Calculated properties

- BaPdSi3 [I4mm, #107]: LDA mean density of states in a window of roughly ±0.2 eV centred on E_F 0.355 states/eV per atom
- Zr3Ti6CN2 [C2/m, #12]: vdW-DF3-opt2 (remark: doubtful: it includes the strain energy of another functional's geometry) ΔE_f -0.90 eV atom⁻¹
- CdSnGeZnO4 [Pm, #6], under +1.5% shear between [010] and [001]: optB86b-vdW theoretical electronic band gap 0.53 eV
- ZrNi6Al [P4/mmm, #123], (110)-plane biaxial strain: +3%: EAM (force field) minimum optical phonon frequency ω_min at the Γ point (imaginary modes negative) 96.33 cm-1